Calculated properties

With PET-OMat-S (machine-learned potential), we obtain for MoSn4 [I-42m] a second-order elastic constant C44 of 39.04 GPa, a maximum zone-centre vibrational frequency of the computational cell of 224.8 cm⁻¹, a ν_VRH of 0.317, a polycrystalline longitudinal sound velocity of 3.936 km s⁻¹, a speed of sound (shear waves, polycrystal) of 2.036 km s⁻¹ and an elastic Debye temperature θ_D of 233.2 K. With MACE-MPA-0 (machine-learned potential), we obtain for Ba4Cu [Fdd2] a minimum optical phonon frequency ω_min at the Γ point (imaginary modes negative) of 28.58 cm⁻¹. With SG4, we obtain for triclinic Li2ZnBr2I2 [P1, No. 1] an electron effective mass of 0.38 m0. With PBEsol+SOC, we obtain for monoclinic Cr2Ga2SeS5 [Cm, No. 8] (FM state) a maximum site-projected spin moment of 2.899 μ_B and a maximum on-site orbital magnetic moment (absolute value) of 0.023 μ_B.